First-principles data

C15H15NO3S (#2) | r2SCAN+rVV10 | conduction-band effective mass: 6.60 mₑ
La2Pt4InSi3 (#115) | DFT (r2SCAN) | imaginary part of the interband dielectric function at 3 eV: 8.0 | imaginary part of the interband dielectric function at 5 eV: 8.1
YRhSn (#189) | DFT (r2SCAN) | D(EF): 0.59 per eV per atom
Ba2MgS3 (#62) | r2SCAN+rVV10 shifted to the HSE06 gap | absorption threshold for vertical transitions at α = 1 μm⁻¹: 3.56 eV | calculated onset energy in excess of the band gap Eg: 0.38 eV | absorption threshold for vertical transitions at α = 10 μm⁻¹: 4.22 eV | 589 nm absorption coefficient due to k-conserving transitions: 0.00 per μm | ideal solar cell efficiency η (thickness L = 0.5 μm, direct absorption): 1.0 %
YSc3Ga2 (#26) | DFT (r2SCAN) | number of electrons in occupied 4d states per Y atom: 2.0 | mean energy of the filled yttrium 4d states measured from the Fermi level: -1.40 eV | number of electrons in occupied 3d states per Sc atom: 1.7 | mean energy of the filled scandium 3d states measured from the Fermi level: -1.12 eV | number of electrons in occupied 4s states per Ga atom: 1.3 | mean energy of the filled gallium 4s states measured from the Fermi level: -6.20 eV
Ca2YHfBi4 (#10) | r2SCAN+rVV10 | formation energy per atom: -0.81 eV per atom
LaBi2Cu2O4Te2 (#139) | r2SCAN+rVV10 | formation energy per atom: -1.48 eV per atom
BiPt2Se3 (#164) | r2SCAN+rVV10 | imaginary part of the interband dielectric function at 3 eV: 13 | imaginary part of the interband dielectric function at 5 eV: 6.9